DFT results

Within PBEsol on HSE06 geometries, La_Zr-H_i in monoclinic zirconium oxide (charge +1, spin 1/2, about C1 symmetry, nucleus: Zr with 7 O at 2.01 to 2.37 Å, 2.13 Å from the atom with the most spin) (remark: a lower, rearranged state exists) is found to have a quadrupole coupling eQVzz/h of ⁹¹Zr of -44.8 MHz and a net spin on the atom (in its Voronoi cell) of -0.010 electrons.

Within PBEsol on HSE06 geometries, F on O's site next to La on Zr's site in ZrSiO4 (I41/amd) (charge +1, spin 1/2, about C1 symmetry, nucleus: Zr with 8 O at 2.05 to 2.31 Å, 2.11 Å from the atom with the most spin) (remark: the defect's images may have set the spin's place) is found to have a quadrupole coupling eQVzz/h of ⁹¹Zr of -26.8 MHz and a net spin on the atom (in its Voronoi cell) of -0.009 electrons.

B on Al's site next to Zr on Al's site in wurtzite AlN (P63mc) (charge 0, spin 1/2, about C1 symmetry, nucleus: Zr with 5 N at 2.08 to 2.77 Å, part of the defect and with the most spin) was studied in r²SCAN on HSE06 geometries (remark: not checked against measurements), where its quadrupole coupling eQVzz/h of ⁹¹Zr equals -24.6 MHz.

Within DD-PBE0 on HSE06 geometries, F on O's site next to Ti on Hf's site in HfZrO4 (Pc) (polar orthorhombic phase, Hf and Zr in alternate (001) planes, charge -1, spin 1, on the O site with 2 Hf and 1 Zr at a mean 2.11 Å, about C1 symmetry, nucleus: Zr with 7 O at 2.05 to 2.26 Å, 3.89 Å from the atom with the most spin) (remark: not checked against measurements; the sign means little, as η is near 1) is found to have a quadrupole coupling eQVzz/h of ⁹¹Zr of 15.5 MHz.

Within r²SCAN on HSE06 geometries, Zr_Hf-Zr_Hf in baddeleyite-type hafnium dioxide (charge -1, spin 1/2, about C1 symmetry, nucleus: Zr with 7 O at 2.09 to 2.30 Å, part of the defect and with the most spin) (remark: not checked against measurements) is found to have a quadrupole coupling eQVzz/h of ⁹¹Zr of -17.8 MHz.